First-principles data

Crystal, Space group, Theory, Result
Ca2SnO4, No. 55, "r2SCAN for the defects, against the other code's G0W0 band edges", p-type doping limit above the G0W0 VBM 1.85 eV; n-type pinning energy below the G0W0 conduction band minimum 0.24 eV
Sr3Ga2As4, C2/c, "r2SCAN for the defects, against the other code's G0W0 band edges", p-type doping limit above the G0W0 VBM -0.05 eV; n-type pinning energy below the G0W0 conduction band minimum -0.08 eV
TiSn2O6, No. 136, "r2SCAN for the defects, against the other code's G0W0 band edges", p-type doping limit above the G0W0 VBM 1.26 eV; n-type pinning energy below the G0W0 conduction band minimum -0.36 eV
Lu2O3, Ia-3, "r2SCAN for the defects, against the other code's G0W0 band edges", p-type doping limit above the G0W0 VBM 0.94 eV; n-type pinning energy below the G0W0 conduction band minimum -0.26 eV
pyrochlore Pr2Sn2O7, -, "r2SCAN for the defects, against the other code's G0W0 band edges", p-type doping limit above the G0W0 VBM 1.49 eV; n-type pinning energy below the G0W0 conduction band minimum 0.01 eV
Al2SeO6, No. 58, "r2SCAN for the defects, against the other code's G0W0 band edges", p-type doping limit above the G0W0 VBM 1.53 eV
CaGeO3 perovskite, No. 62, "r2SCAN for the defects, against the other code's G0W0 band edges", p-type doping limit above the G0W0 VBM 1.70 eV; n-type pinning energy below the G0W0 conduction band minimum -0.11 eV
MgSn2O5, No. 63, "r2SCAN for the defects, against the other code's G0W0 band edges", p-type doping limit above the G0W0 VBM 2.42 eV; n-type pinning energy below the G0W0 conduction band minimum -0.49 eV
pyrochlore Y2Ge2O7, Fd-3m, "r2SCAN for the defects, against the other code's G0W0 band edges", p-type doping limit above the G0W0 VBM 1.83 eV; n-type pinning energy below the G0W0 conduction band minimum 0.86 eV
Nd2PtO4, No. 64, "r2SCAN for the defects, against the other code's G0W0 band edges", p-type doping limit above the G0W0 VBM 0.27 eV; n-type pinning energy below the G0W0 conduction band minimum 0.61 eV
alpha-SrSiO3, No. 15, "r2SCAN for the defects, against the other code's G0W0 band edges", p-type doping limit above the G0W0 VBM 2.20 eV; n-type pinning energy below the G0W0 conduction band minimum 0.76 eV
NaZn2GaTe4, No. 121, "r2SCAN for the defects, against the other code's G0W0 band edges", p-type doping limit above the G0W0 VBM 1.50 eV; n-type pinning energy below the G0W0 conduction band minimum 0.33 eV
ilmenite CdTiO3, R-3, "r2SCAN for the defects, against the other code's G0W0 band edges", p-type doping limit above the G0W0 VBM 1.88 eV; n-type pinning energy below the G0W0 conduction band minimum 0.89 eV